r2SCAN on HSE06 geometries run on gallium nitride, Be substituting for Ga complexed with In substituting for Ga, charge 0, spin 1/2, about C1 symmetry, nucleus: Ga with 4 N at 1.93 to 1.96 Å, 1.94 Å from the atom with the most spin finished: ⁶⁹Ga quadrupole coupling constant = 13.8 MHz, site spin magnetisation (Voronoi-cell integration) = -0.006 electrons
PBEsol on HSE06 geometries run on β-gallium oxide, K substituting for Ga, charge +2, spin 2, on the Ga site with 4 O at a mean 1.84 Å, about C1 symmetry, nucleus: Ga with 6 O at 1.87 to 2.10 Å, 5.26 Å from the atom with the most spin (remark: a lower, rearranged state exists; the ground state is unsure) finished: ⁶⁹Ga quadrupole coupling constant = -21.5 MHz, site spin magnetisation (Voronoi-cell integration) = -0.004 electrons